Relaxed structures from a DFT study of an O vacancy near the interface of amorphous Al2O3 on bixbyite In2O3(001)

They can include metastable forms and reference structures, such as a clean host or a free molecule. Learned potentials proposed many of the starting structures, and made any amorphous part.

A periodic cell (Al44In48O137, charge +2), relaxed in HSE06:
229
Lattice="10.1571 0 0 0 10.1571 0 0 0 26.5713" pbc="T T T"
O 9.563 3.168 0.006
O 6.526 3.961 0.186
O 1.924 4.469 0.186
O 3.84 9.38 0.297
In 0.087 4.911 1.039
In 2.622 7.722 0.958
In 0.19 9.795 1.079
In 5.246 0.494 1.234
In 7.872 2.641 1.16
In 2.715 2.773 1.178
In 5.32 5.361 1.236
In 7.594 7.705 1.162
O 9.299 1.196 2.105
O 1.177 6.39 2.121
O 6.289 9.046 2.124
O 4.186 3.974 2.229
O 3.978 6.732 2.296
O 1.694 9.117 2.406
O 3.645 1.289 2.511
O 8.76 4.101 2.486
O 6.764 6.285 2.519
O 9.059 8.62 2.468
O 6.479 1.667 2.623
O 1.379 3.585 2.642
In 7.809 0.083 3.321
In 2.641 5.192 3.292
In 0.472 7.713 3.638
In 5.504 7.703 3.645
In 4.91 2.627 3.739
In 9.989 2.641 3.663
In 2.661 0.114 3.962
In 7.792 5.182 4.04
O 4.004 8.681 4.73
O 1.353 1.664 4.815
O 6.441 3.635 4.816
O 9.109 6.762 4.793
O 6.787 9.141 4.84
O 8.75 1.231 4.855
O 3.657 4.099 4.892
O 1.728 6.312 4.862
O 6.325 6.396 5.224
O 1.257 9.07 5.19
O 4.098 1.29 5.25
O 9.212 3.994 5.252
In 0.163 0.458 6.185
In 2.696 2.667 6.188
In 7.788 2.658 6.196
In 5.226 4.855 6.201
In 0.165 5.543 6.199
In 2.675 7.739 6.181
In 7.763 7.736 6.176
In 5.237 9.927 6.167
O 6.35 1.322 7.15
O 1.284 4.014 7.195
O 4.107 6.397 7.168
O 9.195 9.083 7.15
O 8.744 6.329 7.545
O 3.663 9.162 7.512
O 1.734 1.252 7.558
O 9.136 1.697 7.619
O 4.042 3.624 7.648
O 6.811 4.089 7.559
O 1.355 6.772 7.635
O 6.434 8.713 7.602
In 7.777 0.133 8.338
In 2.706 5.2 8.387
In 0.523 2.666 8.717
In 5.602 2.681 8.726
In 4.898 7.74 8.681
In 9.962 7.753 8.713
In 2.712 0.153 9.049
In 7.776 5.218 9.069
O 6.422 6.785 9.845
O 1.34 8.762 9.825
O 6.845 1.274 9.881
O 4.053 1.726 9.922
O 9.146 3.628 9.869
O 3.693 6.316 9.93
O 8.739 9.197 9.908
O 1.756 4.086 9.967
O 4.139 9.127 10.244
O 1.28 1.361 10.335
O 6.39 4.028 10.339
O 9.188 6.406 10.314
In 2.727 7.8 11.149
In 5.28 0.498 11.201
In 7.843 2.666 11.247
In 0.17 4.844 11.229
In 7.729 7.773 11.223
In 0.117 10.008 11.221
In 2.71 2.68 11.319
In 5.266 5.567 11.276
O 1.321 6.392 12.119
O 6.329 9.143 12.192
O 4.156 4.045 12.337
O 9.227 1.339 12.424
O 1.75 9.217 12.543
O 6.508 1.716 12.555
O 4 6.884 12.646
O 9.079 8.715 12.595
O 8.843 4.12 12.683
O 6.789 6.379 12.652
O 3.645 1.315 12.787
O 1.401 3.654 12.771
In 2.701 5.301 13.388
In 7.732 0.113 13.531
In 0.495 7.752 13.467
In 5.026 2.605 13.724
In 5.407 7.918 13.744
In 10.06 2.701 13.913
In 7.784 5.212 14.107
In 2.526 0.13 14.198
O 6.373 3.815 14.814
O 6.944 8.856 14.827
O 4.186 9.265 14.898
O 1.55 6.509 14.958
O 1.078 1.396 15.081
O 6.026 1.363 15.188
O 3.621 4.829 15.172
O 8.925 6.838 15.207
O 0.703 8.976 15.175
O 8.667 0.952 15.35
O 6.129 6.351 15.385
O 8.876 3.635 15.495
Al 7.447 2.314 15.794
Al 7.388 7.546 15.809
Al 5.244 4.861 15.858
Al 4.84 0.356 16.009
Al 10.144 0.184 16.124
O 3.417 1.402 16.129
Al 0.316 7.401 16.126
O 1.308 3.838 16.213
Al 2.252 5.423 16.342
Al 1.924 2.191 16.683
Al 9.843 4.524 16.858
O 5.258 3.832 17.205
O 0.602 6.029 17.204
O 9.959 8.596 17.364
O 8.085 5.06 17.505
O 7.128 7.786 17.496
O 5.553 10.047 17.54
O 0.751 1.028 17.551
O 7.438 2.134 17.575
O 3.368 5.956 17.571
O 2.474 2.948 18.39
Al 4.236 3.328 18.444
Al 8.039 3.529 18.506
O 9.846 3.712 18.477
Al 7.585 6.4 18.475
Al 5.824 8.544 18.521
Al 6.535 0.965 18.677
Al 10.055 8.14 19.044
Al 4.12 6.283 19.083
O 4.123 8.145 19.062
O 5.995 6.484 19.245
Al 0.78 0.817 19.328
O 5.033 1.932 19.339
Al 1.179 3.624 19.493
O 8.802 7.011 19.639
O 6.796 9.527 19.59
O 4.304 4.554 19.696
O 2.515 0.38 19.781
O 6.964 3.989 19.767
O 9.738 9.715 19.784
O 1.434 7.75 20.013
Al 2.864 8.846 20.045
O 7.678 1.525 20.068
O 0.391 2.216 20.316
O 1.818 4.939 20.518
Al 3.919 1.358 20.639
Al 5.935 5.235 20.62
Al 8.149 9.976 20.744
Al 6.484 2.616 20.943
O 4.204 6.32 21.138
Al 1.355 6.442 21.342
O 2.991 2.623 21.414
Al 8.403 6.876 21.418
Al 3.589 4.398 21.482
O 5.422 1.243 21.71
Al 9.319 2.338 21.679
O 3.572 9.198 21.689
O 5.413 3.947 21.808
O 7.146 5.783 21.775
O 7.768 8.484 21.844
O 9.902 6.179 22.014
O 9.088 0.62 22.109
O 7.763 3.01 22.122
Al 3.949 7.524 22.379
O 0.222 3.456 22.582
O 2.238 7.233 22.676
O 1.479 0.929 22.873
Al 1.901 2.853 22.922
Al 6.869 4.21 23.148
O 2.824 4.474 23.105
Al 2.885 10.074 23.119
Al 10.139 0.075 23.421
Al 9.922 4.989 23.42
Al 6.864 8.338 23.416
Al 5.657 1.192 23.475
O 5.182 7.719 23.575
O 0.071 8.552 23.925
O 4.035 0.855 24.035
O 6.827 10.05 24.009
O 6.104 2.72 24.17
O 8.386 4.694 24.155
O 6.078 5.372 24.205
O 7.919 7.387 24.421
O 0.84 5.843 24.53
Al 1.685 7.596 24.488
O 2.498 9.224 24.55
O 1.676 2.99 24.681
O 9.47 1.025 24.801
Al 2.412 4.779 25.042
Al 4.828 6.287 25.005
Al 7.473 5.812 25.267
O 3.11 6.707 25.273
Al 7.894 0.351 25.397
Al 9.421 7.78 25.402
Al 0.452 2.184 25.63
O 4.201 4.569 25.624
Al 3.179 0.376 25.707
Al 5.315 3.19 25.677
O 6.043 6.713 26.321
O 0.879 8.033 26.285
O 8.589 9.14 26.318
O 4.2 1.9 26.394
O 1.563 1.052 26.533
O 6.897 1.169 26.52
O 8.784 6.338 26.523

A periodic cell (Al44In48O137, charge +1, net moment 1 μB), relaxed in HSE06:
229
Lattice="10.1571 0 0 0 10.1571 0 0 0 26.5713" pbc="T T T"
O 9.55 3.177 0.01
O 6.491 3.958 0.194
O 1.926 4.503 0.186
O 3.841 9.414 0.341
In 2.625 7.732 0.951
In 0.085 4.921 1.051
In 0.194 9.804 1.096
In 7.858 2.653 1.163
In 2.708 2.804 1.196
In 5.314 5.392 1.22
In 7.596 7.716 1.156
In 5.249 0.521 1.264
O 9.295 1.21 2.12
O 1.173 6.403 2.14
O 6.298 9.06 2.136
O 4.181 4.012 2.241
O 3.981 6.76 2.3
O 1.697 9.133 2.425
O 3.639 1.321 2.542
O 8.751 4.115 2.494
O 6.762 6.302 2.516
O 9.059 8.63 2.478
O 6.477 1.688 2.641
O 1.369 3.61 2.652
In 7.813 0.098 3.339
In 2.641 5.219 3.312
In 9.983 2.661 3.683
In 0.475 7.734 3.658
In 5.507 7.727 3.659
In 4.904 2.658 3.761
In 2.658 0.138 3.99
In 7.789 5.206 4.054
O 1.351 1.694 4.844
O 6.439 3.66 4.83
O 9.106 6.787 4.812
O 4.007 8.704 4.755
O 8.748 1.254 4.875
O 3.655 4.123 4.915
O 1.73 6.339 4.883
O 6.787 9.164 4.859
O 6.323 6.421 5.235
O 1.257 9.097 5.214
O 4.097 1.315 5.28
O 9.211 4.019 5.266
In 0.161 0.487 6.222
In 2.695 2.693 6.23
In 7.785 2.683 6.225
In 5.225 4.884 6.234
In 0.164 5.57 6.226
In 2.68 7.764 6.212
In 7.76 7.764 6.209
In 5.237 9.954 6.202
O 6.35 1.349 7.185
O 1.284 4.044 7.226
O 4.109 6.427 7.205
O 9.193 9.111 7.184
O 1.729 1.275 7.598
O 9.132 1.722 7.647
O 6.812 4.117 7.566
O 8.751 6.36 7.563
O 6.424 8.745 7.627
O 3.656 9.191 7.552
O 4.039 3.655 7.681
O 1.353 6.809 7.656
In 7.772 0.159 8.394
In 2.703 5.239 8.436
In 4.881 7.785 8.743
In 0.516 2.696 8.763
In 5.599 2.705 8.768
In 9.973 7.786 8.757
In 2.703 0.166 9.105
In 7.792 5.245 9.087
O 6.441 6.829 9.841
O 6.828 1.293 9.935
O 4.047 1.737 9.947
O 9.152 3.675 9.883
O 1.35 8.762 9.916
O 8.752 9.22 9.943
O 1.739 4.129 10.006
O 3.662 6.381 9.977
O 6.399 4.069 10.317
O 9.223 6.438 10.334
O 4.108 9.157 10.324
O 1.284 1.366 10.372
In 5.244 0.534 11.294
In 2.705 2.691 11.345
In 7.828 2.723 11.271
In 0.181 4.897 11.303
In 5.29 5.622 11.274
In 2.711 7.827 11.3
In 7.765 7.795 11.267
In 0.146 10.002 11.304
O 4.168 4.057 12.199
O 6.329 9.149 12.22
O 9.224 1.386 12.394
O 1.277 6.441 12.357
O 6.466 1.811 12.611
O 6.845 6.378 12.611
O 8.818 4.13 12.66
O 4.061 6.897 12.692
O 9.133 8.772 12.655
O 1.702 9.194 12.719
O 1.431 3.667 12.804
O 3.652 1.348 12.865
In 7.721 0.15 13.408
In 2.792 5.289 13.39
In 4.987 2.775 13.796
In 0.441 7.759 13.804
In 10.033 2.76 13.932
In 5.555 7.785 13.895
In 7.941 5.337 14.16
In 2.597 0.115 14.28
O 4.093 4.466 14.865
O 9.005 6.989 14.924
O 7.01 8.996 14.858
O 6.763 3.607 15.021
O 4.191 9.098 14.99
O 1.07 1.401 15.112
O 8.696 1.144 15.215
O 5.805 1.324 15.19
O 2.075 6.228 15.229
O 6.243 6.255 15.276
O 9.417 4.209 15.378
O 1.204 8.876 15.57
Al 7.276 2.044 15.778
Al 7.97 8.048 15.91
Al 4.788 0.218 16.058
Al 10.135 0.192 16.106
Al 5.905 4.747 16.103
O 3.349 1.21 16.305
Al 3.123 4.968 16.301
O 1.683 3.904 16.441
Al 1.775 7.354 16.576
Al 1.917 2.106 16.788
Al 0.141 4.839 16.751
O 9.147 9.039 16.897
O 4.617 4.101 17.175
O 7.391 4.877 17.316
O 0.279 6.627 17.341
O 7.075 7.661 17.384
O 7.346 2.101 17.547
O 3.069 6.313 17.536
O 5.649 10.004 17.515
O 0.629 1.051 17.557
O 9.785 4.022 18.339
Al 9.63 8.048 18.346
Al 7.993 3.547 18.372
Al 7.338 6.257 18.368
O 2.392 2.811 18.532
Al 5.856 8.462 18.462
Al 4.122 3.226 18.609
Al 6.526 0.89 18.708
O 4.162 8.262 18.928
O 5.834 6.499 19.192
Al 2.555 8.784 19.245
Al 0.677 0.717 19.303
Al 3.805 6.44 19.267
O 4.985 1.828 19.383
O 8.657 6.902 19.412
Al 1.062 3.599 19.473
O 6.822 9.433 19.558
O 9.728 9.451 19.572
O 2.367 0.277 19.742
O 6.896 3.951 19.682
O 4.163 4.592 19.706
O 7.676 1.452 20.044
O 2.051 7.286 19.961
O 0.207 2.192 20.175
O 1.785 4.751 20.597
Al 5.836 5.29 20.603
Al 8.184 9.865 20.674
Al 3.929 1.02 20.793
Al 6.468 2.59 20.91
O 4.292 6.4 21.145
Al 8.444 6.816 21.24
Al 1.511 6.357 21.38
O 3.043 2.428 21.498
Al 3.564 4.214 21.479
Al 9.274 2.295 21.636
O 5.53 1.234 21.74
O 7.184 5.737 21.672
O 5.393 3.939 21.764
O 7.825 8.41 21.784
O 3.699 9.514 21.751
O 9.964 6.18 21.905
O 9.155 0.543 22.006
O 7.75 3 22.08
Al 3.973 7.749 22.224
O 0.189 3.408 22.54
O 2.306 7.339 22.678
O 1.448 0.947 22.946
Al 1.861 2.812 22.925
Al 6.879 4.226 23.098
O 2.77 4.454 23.052
Al 2.901 0.004 23.189
Al 9.937 4.995 23.342
Al 10.128 0.061 23.413
Al 6.896 8.326 23.356
Al 5.69 1.197 23.493
O 5.192 7.764 23.497
O 0.093 8.554 23.936
O 6.867 10.041 23.989
O 4.064 0.922 24.117
O 8.402 4.725 24.096
O 6.096 5.407 24.147
O 6.134 2.742 24.169
O 7.933 7.417 24.418
O 0.861 5.856 24.461
Al 1.726 7.633 24.46
O 2.508 9.277 24.599
O 1.638 3.024 24.681
O 9.448 1.03 24.78
Al 4.823 6.324 24.926
Al 2.392 4.79 25.027
Al 7.482 5.841 25.22
O 3.116 6.743 25.295
Al 7.892 0.336 25.401
Al 9.441 7.784 25.401
O 4.187 4.58 25.533
Al 0.429 2.189 25.624
Al 5.298 3.207 25.656
Al 3.188 0.412 25.752
O 6.038 6.716 26.284
O 0.883 8.041 26.3
O 8.604 9.142 26.328
O 4.199 1.941 26.442
O 1.552 1.084 26.55
O 6.899 1.158 26.528
O 8.786 6.339 26.508

A periodic cell (Al44In48O137), relaxed in HSE06:
229
Lattice="10.1571 0 0 0 10.1571 0 0 0 26.5713" pbc="T T T"
O 9.555 3.17 0.009
O 6.488 3.949 0.2
O 1.931 4.493 0.181
O 3.847 9.422 0.346
In 2.637 7.726 0.927
In 0.087 4.92 1.037
In 7.592 7.713 1.147
In 0.197 9.797 1.091
In 7.862 2.649 1.16
In 2.706 2.799 1.196
In 5.308 5.39 1.205
In 5.254 0.526 1.263
O 9.297 1.206 2.121
O 1.173 6.397 2.133
O 6.299 9.06 2.135
O 4.178 4.014 2.241
O 3.981 6.76 2.296
O 1.7 9.126 2.422
O 3.639 1.321 2.545
O 8.751 4.114 2.489
O 6.758 6.3 2.509
O 9.057 8.626 2.475
O 6.478 1.688 2.645
O 1.369 3.607 2.652
In 7.813 0.095 3.337
In 2.639 5.219 3.307
In 0.475 7.73 3.649
In 9.979 2.662 3.681
In 5.503 7.727 3.654
In 4.9 2.66 3.761
In 2.652 0.136 3.986
In 7.783 5.207 4.048
O 1.345 1.693 4.84
O 6.433 3.663 4.828
O 9.1 6.789 4.808
O 4.002 8.704 4.751
O 8.742 1.257 4.874
O 3.649 4.124 4.912
O 1.726 6.341 4.877
O 6.781 9.165 4.856
O 6.317 6.422 5.23
O 1.249 9.098 5.211
O 4.09 1.316 5.279
O 9.203 4.021 5.262
In 0.153 0.489 6.224
In 2.686 2.695 6.231
In 7.776 2.686 6.227
In 5.218 4.888 6.236
In 0.154 5.574 6.225
In 2.672 7.767 6.212
In 7.752 7.766 6.209
In 5.229 9.955 6.203
O 6.341 1.353 7.183
O 1.273 4.046 7.217
O 4.1 6.432 7.201
O 9.181 9.115 7.18
O 3.645 9.197 7.546
O 1.718 1.279 7.593
O 9.121 1.726 7.645
O 6.803 4.122 7.562
O 8.737 6.362 7.56
O 1.339 6.813 7.647
O 6.412 8.748 7.624
O 4.029 3.661 7.677
In 7.758 0.165 8.401
In 2.69 5.245 8.437
In 0.503 2.704 8.768
In 5.585 2.71 8.775
In 4.867 7.794 8.751
In 9.96 7.79 8.761
In 2.689 0.172 9.108
In 7.776 5.253 9.094
O 6.426 6.837 9.844
O 6.809 1.3 9.937
O 4.029 1.744 9.939
O 9.132 3.679 9.881
O 1.338 8.767 9.899
O 8.738 9.223 9.938
O 1.719 4.138 9.991
O 3.644 6.395 9.969
O 6.382 4.08 10.31
O 9.206 6.444 10.331
O 4.097 9.166 10.319
O 1.267 1.374 10.364
In 5.214 0.549 11.318
In 2.691 2.704 11.347
In 7.804 2.733 11.282
In 0.158 4.901 11.311
In 5.268 5.63 11.285
In 2.696 7.838 11.307
In 7.746 7.806 11.281
In 0.133 10.009 11.309
O 4.145 4.067 12.178
O 6.311 9.162 12.224
O 9.197 1.393 12.388
O 1.253 6.451 12.361
O 6.437 1.834 12.619
O 6.824 6.389 12.614
O 9.119 8.78 12.647
O 8.781 4.142 12.659
O 4.048 6.901 12.689
O 1.695 9.21 12.681
O 1.385 3.678 12.77
O 3.633 1.347 12.852
In 7.698 0.157 13.42
In 2.755 5.302 13.402
In 4.947 2.78 13.83
In 0.427 7.769 13.821
In 10.011 2.768 13.934
In 5.536 7.777 13.926
In 7.907 5.343 14.171
In 2.569 0.113 14.282
O 3.921 4.345 14.832
O 8.962 7.002 14.909
O 7.009 8.985 14.863
O 4.185 9.109 14.974
O 1.066 1.445 15.103
O 6.753 3.606 15.068
O 8.688 1.143 15.211
O 5.811 1.309 15.18
O 6.152 6.188 15.261
O 2.126 6.311 15.26
O 9.394 4.206 15.372
O 1.144 8.939 15.481
Al 7.271 2.037 15.788
Al 8.009 8.097 15.941
Al 4.781 0.217 16.055
Al 10.148 0.203 16.105
Al 6.002 4.748 16.221
O 3.344 1.214 16.278
Al 3.106 4.979 16.298
O 1.659 3.914 16.449
Al 1.762 7.39 16.677
Al 1.919 2.124 16.772
Al 0.115 4.817 16.762
O 9.17 9.057 16.924
O 4.647 4.092 17.157
O 0.23 6.56 17.282
O 7.041 7.661 17.345
O 7.454 4.904 17.37
O 5.648 10.01 17.51
O 0.636 1.081 17.552
O 7.342 2.113 17.552
O 3.057 6.235 17.595
Al 8.012 3.533 18.413
O 9.794 3.993 18.368
Al 7.431 6.332 18.381
Al 9.851 8.091 18.351
O 2.42 2.813 18.525
Al 5.846 8.453 18.46
Al 4.146 3.233 18.604
Al 6.526 0.887 18.708
O 4.158 8.23 18.898
Al 2.467 8.714 19.019
O 5.923 6.512 19.225
Al 0.73 0.7 19.297
Al 3.79 6.441 19.3
O 4.996 1.825 19.377
O 8.75 6.959 19.413
Al 1.09 3.584 19.476
O 6.813 9.438 19.558
O 9.73 9.499 19.606
O 2.416 0.212 19.704
O 6.895 3.927 19.699
O 4.196 4.587 19.715
O 7.694 1.458 20.039
O 2.131 7.265 20.008
O 0.255 2.172 20.193
O 1.81 4.727 20.62
Al 5.871 5.291 20.599
Al 8.202 9.863 20.653
Al 3.909 0.969 20.753
Al 6.472 2.575 20.915
O 4.345 6.388 21.163
Al 8.479 6.826 21.226
Al 1.542 6.347 21.385
O 3.059 2.403 21.496
Al 3.593 4.193 21.482
Al 9.284 2.281 21.625
O 5.531 1.224 21.731
O 7.233 5.724 21.673
O 5.418 3.939 21.78
O 7.834 8.407 21.782
O 3.727 9.514 21.785
O 9.992 6.181 21.913
O 9.145 0.541 22.024
O 7.762 2.986 22.085
Al 3.983 7.753 22.202
O 0.196 3.398 22.544
O 2.335 7.314 22.704
O 1.454 0.937 22.95
Al 1.871 2.797 22.912
Al 6.897 4.23 23.082
O 2.797 4.427 23.063
Al 2.915 0.005 23.195
Al 9.952 4.991 23.334
Al 6.901 8.323 23.343
Al 10.132 0.053 23.407
Al 5.691 1.195 23.479
O 5.196 7.753 23.502
O 0.105 8.545 23.937
O 6.863 10.034 23.991
O 4.071 0.928 24.132
O 8.419 4.726 24.098
O 6.145 2.732 24.172
O 6.107 5.398 24.153
O 7.938 7.421 24.417
O 0.884 5.84 24.465
Al 1.744 7.629 24.459
O 2.509 9.283 24.61
O 1.648 3.006 24.679
O 9.455 1.014 24.789
Al 4.833 6.341 24.91
Al 2.399 4.763 25.016
Al 7.495 5.842 25.209
O 3.133 6.767 25.335
Al 7.891 0.331 25.395
Al 9.446 7.787 25.397
O 4.193 4.588 25.533
Al 0.434 2.18 25.619
Al 5.302 3.211 25.644
Al 3.195 0.417 25.751
O 6.048 6.719 26.282
O 0.878 8.044 26.309
O 8.602 9.137 26.328
O 4.205 1.948 26.448
O 6.91 1.147 26.537
O 8.793 6.336 26.504
O 1.557 1.085 26.56
